InP (F-43m): theory against experiment

Lattice thermal conductivity at 300 K. Calculations give 67.03 W/(m K) with Boltzmann equation in PET-MAD, on a structure that the potential relaxed and DFT didn't, by the Boltzmann equation in a learned potential. Measurements give 68 W/(m K) (thermal conductivity, cubic, 300 K), 70 W/(m K) (thermal conductivity, zincblende, 298 K), 67 W/(m K) (thermal conductivity, 298 K) and 66 W/(m K) (thermal conductivity, single crystal).